Relaxed structures from a DFT study of interstitial Ni at the As core of the perfect 60° dislocation in GaAs (F-43m)

They can include metastable forms and reference structures, such as a clean host or a free molecule. Learned potentials proposed many of the starting structures, and made any amorphous part.

The defect in the dipole's cell (As288Ga288Ni), relaxed in r2SCAN:
577
Lattice="18.9511 -19.7375 -0.8986 22.6495 19.7375 0.508 0 0 16.0337" pbc="T T T"
As 24.827 -0.431 -0.233
As 23.023 -3.708 0.011
Ga 18.352 -2.883 -0.006
Ga 25.327 -2.868 0.012
Ga 23.187 -6.171 0.141
As 16.117 -3.754 0.102
As 11.262 -0.762 0.073
As 20.64 -16.861 0.209
Ga 23.017 -16.025 0.202
As 23.19 -13.558 0.235
As 25.609 -10.272 0.23
Ga 20.934 -9.454 0.224
As 20.882 -6.994 0.166
As 27.961 -6.916 0.204
Ga 16.28 -6.193 0.231
As 30.339 -3.432 0.186
Ga 16.124 -16.04 0.269
As 16.28 -13.586 0.33
Ga 25.554 -12.763 0.252
Ga 18.583 -12.743 0.268
As 18.63 -10.288 0.271
Ga 27.955 -9.435 0.268
Ga 30.303 -5.99 0.269
Ga 14.074 -9.474 0.402
As 14.02 -7.049 0.417
Ga 11.677 -3.157 0.431
As 11.789 -10.281 0.522
Ga 32.877 -2.737 0.492
Ga 9.478 -6.386 0.634
As 7.163 -7.051 0.727
As 9.464 -3.998 0.748
As 40.424 -0.44 0.666
As 33.501 -0.316 0.736
Ga 35.912 0.445 0.693
As 36.46 2.868 0.839
Ga 5.154 -2.857 0.87
As 5.574 -0.419 1.012
Ga 32.139 3.975 1.009
Ga 34.447 7.049 0.967
Ga 1.194 0.443 1.051
Ga 7.916 0.384 1.072
As 8.788 2.744 1.129
As 29.903 3.117 1.145
As 32.133 6.364 1.063
As 11.304 6.021 1.245
Ga 27.562 7.077 1.24
Ga 29.816 10.279 1.166
Ga 11.393 3.477 1.339
Ga 13.646 6.922 1.329
As 13.657 9.445 1.272
As 27.523 9.497 1.258
Ga 16.001 10.269 1.347
Ga 22.974 10.281 1.35
Ga 25.329 13.589 1.339
Ga 25.445 3.745 1.409
As 18.406 6.156 1.405
As 25.314 6.19 1.351
Ga 20.71 6.984 1.401
As 20.67 9.445 1.374
As 23.027 12.737 1.379
As 16.065 12.759 1.352
Ga 18.425 13.555 1.396
As 25.492 16.04 1.416
As 16.26 2.834 1.456
As 23.211 2.861 1.5
Ga 18.553 3.691 1.487
As 18.622 16.02 1.458
Ga 20.996 16.861 1.467
Ga 16.705 0.381 1.62
As 14.461 -0.45 1.717
As 21.367 -0.441 1.745
Ga 23.622 0.423 1.729
As 28.276 -0.354 1.769
As 19.528 -3.718 2.026
Ga 21.801 -2.881 1.984
As 26.609 -3.653 2.061
Ga 14.953 -2.851 2.059
Ga 28.953 -2.768 2.118
Ga 30.269 0.909 2.065
Ga 19.535 -16.023 2.223
Ga 22.042 -12.734 2.241
As 22.098 -10.269 2.23
Ga 24.428 -9.452 2.225
As 17.429 -7.015 2.235
As 24.394 -6.976 2.162
Ga 19.707 -6.172 2.161
Ga 26.72 -6.134 2.185
As 17.2 -16.886 2.26
As 19.712 -13.566 2.264
Ga 15.186 -12.734 2.348
As 29.117 -10.309 2.292
Ga 17.491 -9.46 2.28
As 31.478 -6.885 2.305
As 15.208 -10.301 2.381
Ga 12.881 -6.236 2.441
Ga 33.855 -6.122 2.452
As 12.782 -3.809 2.47
As 34.016 -3.636 2.503
Ga 11.266 -0.31 2.469
Ga 10.646 -9.506 2.55
As 10.625 -7.102 2.617
Ga 36.452 -2.863 2.568
As 36.968 -0.432 2.686
Ga 39.35 0.419 2.678
Ga 6.077 -6.202 2.754
As 6.165 -3.769 2.846
Ga 8.463 -3.064 2.78
Ga 32.57 0.733 2.785
Ga 35.463 3.791 2.863
As 35.542 6.213 2.947
As 8.887 -0.665 2.994
As 33.172 3.088 2.981
As 2.27 -0.415 3.052
Ga 4.649 0.443 3.091
As 5.194 2.869 3.106
Ga 7.639 3.623 3.131
Ga 30.999 7.125 3.091
As 30.972 9.528 3.15
Ga 28.761 3.912 3.165
As 7.759 6.116 3.162
As 28.72 6.32 3.227
Ga 10.139 6.901 3.235
As 12.615 2.527 3.312
As 14.857 6.082 3.347
As 24.115 9.458 3.346
Ga 12.489 10.32 3.256
Ga 26.395 10.309 3.278
As 26.429 12.745 3.326
As 26.599 2.918 3.42
Ga 14.909 3.561 3.397
As 21.882 6.16 3.409
Ga 17.184 6.945 3.393
Ga 24.16 7.008 3.36
As 17.173 9.43 3.359
Ga 19.502 10.256 3.379
As 19.571 12.724 3.397
Ga 21.9 13.561 3.394
Ga 24.433 16.889 3.443
As 19.764 2.856 3.514
Ga 22.037 3.703 3.489
As 22.098 16.019 3.461
Ni 13.27 0.245 3.551
As 17.902 -0.455 3.692
Ga 20.16 0.411 3.71
Ga 27.044 0.501 3.72
As 24.825 -0.431 3.776
As 23.021 -3.708 4.019
Ga 18.337 -2.886 4.007
Ga 25.325 -2.867 4.021
Ga 23.186 -6.171 4.15
As 16.097 -3.747 4.089
As 20.641 -16.861 4.219
Ga 23.02 -16.023 4.216
As 23.19 -13.557 4.245
As 25.61 -10.273 4.24
Ga 20.933 -9.453 4.232
As 20.88 -6.992 4.174
As 27.961 -6.916 4.214
Ga 16.277 -6.185 4.236
As 30.34 -3.433 4.195
Ga 16.123 -16.038 4.278
As 16.279 -13.585 4.338
Ga 25.555 -12.764 4.26
Ga 18.583 -12.742 4.276
As 18.629 -10.286 4.279
Ga 27.956 -9.435 4.279
Ga 30.303 -5.99 4.278
Ga 14.078 -9.486 4.398
As 14.026 -7.066 4.411
As 11.79 -10.285 4.527
Ga 32.878 -2.738 4.501
Ga 9.496 -6.304 4.641
Ga 11.733 -2.999 4.567
As 7.184 -7.019 4.735
As 40.425 -0.438 4.673
As 33.501 -0.316 4.745
Ga 35.912 0.446 4.702
As 9.506 -3.9 4.758
As 36.46 2.869 4.847
Ga 5.191 -2.845 4.883
As 11.647 -0.582 4.913
Ga 32.138 3.974 5.016
Ga 34.446 7.046 4.972
As 5.779 -0.435 5.07
Ga 1.195 0.441 5.059
Ga 8.24 0.364 5.093
As 8.828 2.776 5.146
As 32.133 6.362 5.07
As 29.902 3.115 5.151
Ga 11.38 3.46 5.228
Ga 27.566 7.087 5.248
Ga 29.827 10.304 5.174
As 11.311 6.012 5.256
Ga 13.648 6.918 5.324
As 13.658 9.442 5.279
As 27.533 9.51 5.266
Ga 25.337 13.592 5.348
As 16.225 2.825 5.449
Ga 25.446 3.748 5.417
As 18.395 6.14 5.41
As 25.318 6.195 5.359
Ga 20.703 6.974 5.407
As 20.667 9.438 5.382
Ga 16.001 10.268 5.353
Ga 22.972 10.279 5.358
As 23.032 12.737 5.388
As 16.065 12.758 5.36
Ga 18.425 13.555 5.403
As 25.519 16.045 5.426
As 14.382 -0.576 5.515
As 23.212 2.863 5.508
Ga 18.537 3.671 5.488
As 18.623 16.02 5.465
Ga 20.997 16.862 5.474
Ga 16.655 0.391 5.622
Ga 23.62 0.424 5.736
As 21.364 -0.441 5.753
As 28.275 -0.356 5.776
As 19.526 -3.719 6.033
Ga 21.799 -2.882 5.992
As 26.608 -3.655 6.069
Ga 14.947 -2.935 6.097
Ga 28.952 -2.769 6.126
Ga 30.267 0.908 6.07
Ga 19.535 -16.022 6.231
Ga 22.041 -12.733 6.249
As 22.097 -10.268 6.238
Ga 24.427 -9.453 6.234
As 17.426 -7.013 6.24
As 24.394 -6.976 6.17
Ga 19.705 -6.172 6.17
Ga 26.72 -6.135 6.194
As 17.2 -16.886 6.268
As 19.711 -13.564 6.272
As 29.119 -10.314 6.303
Ga 17.488 -9.459 6.287
As 31.479 -6.887 6.313
Ga 15.184 -12.732 6.356
As 15.205 -10.3 6.389
Ga 10.635 -9.516 6.549
Ga 12.897 -6.335 6.46
Ga 33.856 -6.123 6.459
As 12.805 -3.943 6.492
As 34.016 -3.637 6.511
As 10.614 -7.117 6.612
Ga 36.452 -2.863 6.576
As 36.969 -0.432 6.694
Ga 39.351 0.419 6.685
Ga 6.08 -6.202 6.765
Ga 8.466 -3.081 6.821
Ga 32.568 0.733 6.791
As 6.166 -3.771 6.867
Ga 35.462 3.792 6.871
As 2.29 -0.416 7.046
As 33.171 3.088 6.988
As 35.541 6.214 6.954
As 9.083 -0.726 7.137
Ga 4.678 0.433 7.063
As 5.203 2.864 7.114
Ga 7.648 3.623 7.147
Ga 30.995 7.118 7.096
Ga 28.76 3.908 7.173
As 7.761 6.114 7.171
As 28.717 6.315 7.235
Ga 10.142 6.893 7.24
As 30.963 9.519 7.156
As 12.662 2.69 7.303
Ga 12.489 10.317 7.263
Ga 26.395 10.309 7.286
As 26.431 12.745 7.336
As 26.597 2.916 7.427
Ga 14.976 3.621 7.426
As 14.874 6.112 7.355
As 21.879 6.157 7.416
Ga 17.2 6.958 7.401
Ga 24.158 7.007 7.366
As 17.179 9.438 7.366
As 24.114 9.456 7.354
Ga 19.507 10.26 7.386
As 19.574 12.727 7.404
Ga 21.903 13.563 7.401
Ga 24.441 16.891 7.444
Ga 13.174 0.219 7.476
As 19.756 2.853 7.52
Ga 22.032 3.7 7.495
As 22.104 16.022 7.465
As 17.868 -0.458 7.701
Ga 20.136 0.405 7.704
Ga 27.044 0.5 7.727
As 24.825 -0.432 7.782
As 23.021 -3.708 8.026
Ga 18.343 -2.885 8.016
Ga 25.325 -2.868 8.028
As 16.112 -3.763 8.119
As 20.644 -16.86 8.225
Ga 23.024 -16.026 8.22
As 25.61 -10.275 8.248
Ga 20.931 -9.452 8.239
As 20.88 -6.992 8.181
As 27.961 -6.918 8.223
Ga 23.186 -6.171 8.157
As 30.339 -3.434 8.202
Ga 16.121 -16.038 8.283
As 16.278 -13.585 8.345
As 23.191 -13.559 8.252
Ga 25.556 -12.766 8.269
Ga 18.58 -12.74 8.282
As 18.627 -10.285 8.286
Ga 27.957 -9.439 8.288
Ga 16.279 -6.201 8.251
Ga 30.303 -5.992 8.286
Ga 14.082 -9.509 8.422
As 14.036 -7.096 8.445
As 11.786 -10.285 8.531
Ga 11.666 -3.046 8.467
Ga 32.876 -2.738 8.507
As 11.158 -0.669 8.469
Ga 9.479 -6.372 8.65
As 7.165 -7.049 8.745
As 40.433 -0.438 8.676
Ga 35.907 0.447 8.707
As 9.479 -3.991 8.775
As 33.497 -0.316 8.752
Ga 5.176 -2.853 8.896
As 36.458 2.869 8.854
Ga 32.138 3.972 9.024
Ga 34.443 7.046 8.979
As 5.723 -0.437 9.085
Ga 1.209 0.441 9.054
Ga 8.146 0.35 9.108
As 32.131 6.361 9.077
As 8.827 2.755 9.159
As 29.902 3.114 9.159
Ga 29.814 10.281 9.184
Ga 11.374 3.447 9.275
As 11.318 5.999 9.265
Ga 13.654 6.918 9.337
Ga 27.56 7.077 9.256
As 13.659 9.442 9.288
As 27.522 9.497 9.274
Ga 25.443 3.743 9.424
As 18.403 6.148 9.42
As 25.312 6.189 9.367
Ga 20.709 6.98 9.416
As 20.67 9.442 9.39
Ga 16.003 10.269 9.361
Ga 22.974 10.281 9.366
As 23.031 12.738 9.395
As 16.066 12.758 9.368
Ga 18.426 13.556 9.41
Ga 25.335 13.591 9.357
As 25.509 16.043 9.436
As 16.252 2.828 9.473
As 23.208 2.861 9.514
Ga 18.552 3.681 9.503
As 18.624 16.02 9.472
Ga 21 16.863 9.479
As 14.455 -0.563 9.609
Ga 16.678 0.38 9.68
Ga 23.615 0.422 9.737
As 21.358 -0.443 9.751
As 28.277 -0.356 9.782
As 19.529 -3.721 10.041
Ga 21.801 -2.881 10
As 26.608 -3.653 10.076
Ga 14.951 -2.942 10.113
Ga 28.953 -2.769 10.134
Ga 30.269 0.907 10.079
Ga 19.531 -16.021 10.233
As 22.096 -10.267 10.244
Ga 24.426 -9.451 10.239
As 24.394 -6.975 10.176
Ga 19.708 -6.175 10.179
Ga 26.72 -6.133 10.201
As 17.196 -16.885 10.274
As 19.709 -13.563 10.278
Ga 22.038 -12.73 10.253
As 29.121 -10.321 10.31
Ga 17.491 -9.465 10.299
As 17.431 -7.019 10.254
As 31.478 -6.887 10.321
Ga 15.188 -12.745 10.37
As 15.212 -10.316 10.406
Ga 12.88 -6.282 10.449
As 12.769 -3.871 10.449
Ga 33.855 -6.123 10.467
As 34.015 -3.637 10.518
Ga 10.642 -9.524 10.562
As 10.617 -7.125 10.627
Ga 36.45 -2.863 10.581
As 36.963 -0.431 10.697
Ga 39.343 0.421 10.682
Ga 6.076 -6.206 10.773
Ga 8.466 -3.093 10.818
Ga 32.569 0.732 10.802
As 6.163 -3.774 10.876
Ga 35.461 3.79 10.879
As 33.17 3.088 10.997
As 35.54 6.212 10.962
As 9.056 -0.726 11.14
As 2.273 -0.414 11.058
Ga 4.653 0.441 11.082
As 5.204 2.867 11.122
Ga 30.996 7.116 11.106
Ga 7.655 3.622 11.158
Ga 28.76 3.907 11.181
As 7.762 6.114 11.18
As 28.717 6.314 11.243
As 30.966 9.517 11.165
As 12.674 2.701 11.333
Ga 10.145 6.883 11.252
Ga 12.489 10.317 11.271
Ga 26.394 10.307 11.295
As 26.428 12.743 11.345
As 26.597 2.916 11.435
Ga 14.996 3.631 11.439
As 14.879 6.118 11.368
As 21.883 6.16 11.426
Ga 17.206 6.963 11.411
Ga 24.16 7.008 11.375
As 17.18 9.442 11.375
As 24.114 9.457 11.363
Ga 19.509 10.262 11.394
As 19.573 12.728 11.412
Ga 21.902 13.563 11.409
Ga 13.157 0.238 11.486
As 19.769 2.857 11.532
Ga 22.04 3.704 11.505
As 22.099 16.021 11.474
Ga 24.433 16.891 11.453
As 17.916 -0.452 11.72
Ga 20.171 0.411 11.722
Ga 27.045 0.499 11.732
As 24.826 -0.432 11.785
As 23.023 -3.709 12.034
Ga 18.351 -2.884 12.025
Ga 25.326 -2.868 12.036
As 16.116 -3.761 12.129
As 20.636 -16.859 12.228
Ga 23.014 -16.014 12.221
Ga 20.933 -9.455 12.249
As 20.883 -6.995 12.19
As 27.961 -6.916 12.228
Ga 23.188 -6.172 12.165
As 30.34 -3.433 12.211
Ga 16.123 -16.041 12.296
As 23.187 -13.551 12.256
Ga 25.552 -12.759 12.274
Ga 18.582 -12.744 12.293
As 18.629 -10.29 12.297
As 25.609 -10.269 12.253
Ga 27.956 -9.435 12.292
Ga 16.282 -6.201 12.261
Ga 30.303 -5.99 12.294
As 16.279 -13.589 12.361
Ga 14.079 -9.497 12.42
As 14.029 -7.078 12.426
As 11.146 -0.654 12.443
As 11.789 -10.291 12.543
Ga 11.657 -3.028 12.461
Ga 32.878 -2.738 12.517
Ga 9.477 -6.372 12.659
As 40.407 -0.438 12.678
Ga 35.913 0.446 12.718
As 7.164 -7.05 12.753
As 9.478 -3.987 12.779
As 33.502 -0.316 12.762
Ga 5.166 -2.853 12.901
As 36.459 2.869 12.864
Ga 1.166 0.447 13.049
Ga 32.137 3.971 13.033
Ga 34.446 7.041 12.989
As 5.7 -0.436 13.096
Ga 8.134 0.343 13.112
As 32.132 6.36 13.086
As 8.823 2.749 13.174
As 29.901 3.114 13.168
Ga 29.816 10.28 13.191
Ga 11.372 3.438 13.307
As 11.319 5.995 13.281
Ga 13.654 6.921 13.349
Ga 27.562 7.077 13.265
As 13.658 9.444 13.297
As 27.524 9.497 13.283
Ga 25.446 3.745 13.434
As 18.406 6.151 13.43
As 25.314 6.19 13.376
Ga 20.711 6.982 13.426
As 20.67 9.444 13.399
Ga 16.003 10.27 13.371
Ga 22.974 10.281 13.375
As 23.028 12.737 13.404
As 16.064 12.759 13.376
Ga 18.424 13.555 13.419
Ga 25.332 13.588 13.365
As 25.502 16.04 13.443
As 16.26 2.831 13.484
As 23.213 2.862 13.525
Ga 18.56 3.685 13.513
As 18.618 16.02 13.479
Ga 20.991 16.861 13.485
As 14.465 -0.543 13.602
Ga 16.701 0.379 13.675
Ga 23.632 0.424 13.749
As 21.382 -0.442 13.764
As 28.274 -0.356 13.792
As 19.535 -3.723 14.049
Ga 21.807 -2.882 14.009
As 26.608 -3.654 14.085
Ga 14.964 -2.928 14.12
Ga 28.952 -2.768 14.142
Ga 30.268 0.906 14.087
Ga 19.534 -16.025 14.245
Ga 24.427 -9.452 14.249
As 24.394 -6.976 14.186
Ga 19.709 -6.175 14.186
Ga 26.72 -6.134 14.209
As 17.2 -16.889 14.286
As 19.712 -13.567 14.289
Ga 22.041 -12.734 14.266
As 22.098 -10.269 14.255
As 29.118 -10.31 14.314
Ga 17.49 -9.464 14.307
As 17.432 -7.02 14.263
As 31.478 -6.885 14.33
Ga 15.184 -12.731 14.378
As 15.204 -10.296 14.415
Ga 12.889 -6.298 14.446
As 12.786 -3.887 14.422
Ga 33.856 -6.122 14.477
As 34.016 -3.637 14.528
Ga 10.642 -9.525 14.57
As 10.62 -7.126 14.633
Ga 36.452 -2.863 14.593
As 36.969 -0.432 14.711
Ga 39.351 0.417 14.703
Ga 6.076 -6.21 14.78
Ga 8.458 -3.104 14.819
Ga 32.569 0.733 14.81
As 6.155 -3.776 14.881
Ga 35.462 3.791 14.89
As 2.217 -0.412 15.048
Ga 4.564 0.462 15.043
As 33.171 3.089 15.007
As 35.541 6.214 14.974
As 5.185 2.873 15.118
Ga 30.997 7.116 15.115
As 8.96 -0.714 15.194
Ga 7.637 3.632 15.162
Ga 28.76 3.907 15.191
As 7.755 6.122 15.182
As 30.967 9.517 15.173
As 28.718 6.314 15.252
Ga 10.136 6.899 15.255
Ga 12.489 10.32 15.28
Ga 26.395 10.307 15.303
As 12.683 2.722 15.376
As 26.598 2.916 15.445
As 14.881 6.131 15.378
As 21.883 6.162 15.435
Ga 17.209 6.969 15.421
Ga 24.161 7.008 15.384
As 17.181 9.446 15.384
As 24.114 9.458 15.372
Ga 19.509 10.264 15.403
As 19.571 12.729 15.421
As 26.426 12.743 15.353
Ga 21.899 13.563 15.417
As 19.769 2.859 15.543
Ga 15.01 3.649 15.453
Ga 22.041 3.706 15.514
As 22.09 16.02 15.481
Ga 24.421 16.887 15.458
Ga 13.412 0.332 15.592
As 17.934 -0.453 15.715
Ga 20.181 0.413 15.724
Ga 27.046 0.5 15.746
